Calculated properties

HSE predicts that FeTi2Si2 (C2/m) (remark: doubtful: it includes the strain energy of another functional's geometry) has an energy of formation of -0.53 eV per atom.